Calculated properties

β-Si₃N₄(0001) surface terminated with 6.0 NH₂ and 6.0 NH per nm², band of the symmetric N-H stretch of hydrogen-bonded NH2 bonded to Si (one mode per cell) at the reacting site after the step N-H* + RuCp2 → N-Ru(C5H5)* + CpH, 1.5 nm² cell by rev-vdW-DF2 (remark: the product may have lower forms) → average length of the stretching bonds 1.024 Å
wurtzite BeO with 50% Zn on the cation sublattice, stress-free, one quasi-random Be24Zn24O48 cell, uniform polarization reversal through the layered hexagonal structure by LDA → P_s = ΔP/2 along the c axis 103.7 μC cm⁻²
amorphous oxide with a metal composition of In:Ga:Zn = 5:1:6, O atom (neighbours Zn at 2.00 Å (which has 4 O), In at 2.09 Å (4 O), Zn at 2.11 Å (4 O), In at 2.30 Å (6 O); 2.69 Å from the defect) at an O vacancy (charge +2; the missing O was bonded to 2 In and 2 Zn; nearest metals Zn at 2.1 Å, In at 2.2 Å, In at 2.3 Å, Zn at 2.4 Å and Zn at 3.2 Å), 1 eV broadening, energy scale calibrated to ZnO's measured peak by LAK with a full core hole on r2SCAN geometries (remark: such values missed their lab check; a learned potential made the glass) → O K-edge onset energy (σ = 0.25 Mb) 531.41 eV, O K-edge XAS intensity-weighted average energy (IWAE, 528–548 eV) 538.16 eV, photon energy at the only peak of the oxygen K-edge X-ray absorption spectrum 533.9 eV
CoCp(CO)2 adsorbed on hydroxylated β-Ga2O3(010), with 5.8 terminal OH and 5.8 bridging OH per nm², coverage 0.73 per nm², intact by ωB97M-V//r2SCAN+rVV10 (remark: not checked against measurements) → adsorbate binding energy E_b (more negative = stronger binding) -0.81 eV
the reactant complex of the gas-phase protolysis MoHCp(CO)3 + HCOOH → Mo(HCOO)Cp(CO)3 + H2, singlet by PW6B95-D3(BJ)//ωB97X-D3(BJ) (remark: not checked against measurements) → enthalpy relative to the separated reactants at 298 K -19.1 kJ mol⁻¹
rutile titanium dioxide [P4₂/mnm], Tc-for-Ti substitution, net spin 3 μB at charge -2 and 4 μB at charge -3 by HISS (remark: depends on the cell's size) → generalized coordinate change ΔQ, charge states -2/-3 1.30 amu^½ Å, ΔR_max between charge states -2 and -3 0.11 Å
I-precovered Mo(110) (6.2 I per nm²) with adsorbed SiH₄, 1.12 nm² cell by rev-vdW-DF2 (remark: the layer rearranges into a higher form than its reference, and a lower one may exist; it may split as it lands) → net Bader charge of the adsorbate -0.62 e, change in work function due to adsorption 0.21 eV, highest harmonic vibrational frequency of the adsorbate 2123 cm-1
silicon (Si), defect pair of Se on a lattice site and Zn on a lattice site, charge +1, spin 1/2, about Cs symmetry, nucleus: Si with 3 Si at 2.32 to 2.35 Å and 1 Zn at 2.40 Å, with the most spin, mean of 2 alike by DD-PBE0 on HSE06 geometries (remark: probably depends on the cell's size; the isotropic part lacks core polarization) → isotropic hyperfine constant a(²⁹Si) -37.8 MHz, axial spin-dipolar term b of the ²⁹Si A-tensor (A∥ = a_iso + 2b) -16.5 MHz